Computed values

[DFT-LDA] (001) PdNiSi2 surface (#11), 17.5 Å thin film (remark: doubtful: the k-mesh, or the interpolation on it, may be too coarse): density of states within about 0.2 eV of the Fermi level = 0.367 states/eV per atom
[r²SCAN] orthorhombic TiNiSi (Pnma), (001) surface, 3.5 Å film: density of states within about 0.2 eV of the Fermi level = 0.984 states/eV per atom
[GGA-PBE] IrNiSi2 (#26): density of states within about 0.2 eV of the Fermi level = 0.341 states/eV per atom, shear modulus (Hill average) = 78.20 GPa, Young's modulus (Hill average) = 205.8 GPa, Poisson's ratio (Hill average) = 0.316, longitudinal speed of sound in a polycrystal = 5.524 km/s, transverse speed of sound in a polycrystal = 2.867 km/s
[GGA-PBEsol] (010) TaAl surface (#65), 10.5 Å thin film: density of states within about 0.2 eV of the Fermi level = 0.606 states/eV per atom
[GGA-PBE] TiMoN2, (10-10) thin film, approximately 7 Å thick: density of states within about 0.2 eV of the Fermi level = 0.578 states/eV per atom
[GGA-PBE] (10-10) InGaBiI surface (#186), 8.8 Å thin film (remark: doubtful): density of states within about 0.2 eV of the Fermi level = 0.096 states/eV per atom
[r²SCAN] Ni2In3 (#164): density of states within about 0.2 eV of the Fermi level = 0.299 states/eV per atom
[DFT-LDA] NbMoSe4 (Cm), sheet, 2 layers: density of states within about 0.2 eV of the Fermi level = 0.635 states/eV per atom
[AM05] (010) Pd2Pt4Ge3 surface (#38), 17.4 Å thin film: density of states within about 0.2 eV of the Fermi level = 0.262 states/eV per atom
[PW91] HfWC (P3m1), (11-20) surface, 6.2 Å film: density of states within about 0.2 eV of the Fermi level = 0.593 states/eV per atom
[GGA-PBE] WNbO4 (Cmmm), (010) surface, 14.1 Å film: density of states within about 0.2 eV of the Fermi level = 0.465 states/eV per atom
[GGA-PBE] (001) cubic dititanium carbide surface, 6.5 Å thin film: density of states within about 0.2 eV of the Fermi level = 0.781 states/eV per atom
[GGA-PBE] (010) FeB-type titanium monosilicide surface (#62), 7.3 Å thin film: density of states within about 0.2 eV of the Fermi level = 0.698 states/eV per atom
[r²SCAN] CSi2 (#44): density of states within about 0.2 eV of the Fermi level = 0.132 states/eV per atom
[WC] NbNiSi (F-43m), (110) surface, 10.0 Å film (remark: doubtful): density of states within about 0.2 eV of the Fermi level = 0.439 states/eV per atom
[DFT-LDA] NbWS4 (#8), 2D form, layer count 2: density of states within about 0.2 eV of the Fermi level = 0.462 states/eV per atom